First-principles data

Crystal  Symmetry  expt.  Method  Remark  ΔE_f [eV atom⁻¹]
PtS2  P63mc  PtS2 (P-3m1): formation enthalpy = -108.8 kJ/mol  MS-PBEl  doubtful: it includes the strain energy of another functional's geometry  -0.29
BaSrLuBiO6  F-43m  -  r²SCAN+D3(BJ)  -  -2.69
Au2P2SeS3  Cm  -  r²SCAN+D3(BJ)  -  -0.15
RbH2SI  Pmma  -  PBEsol  -  -0.76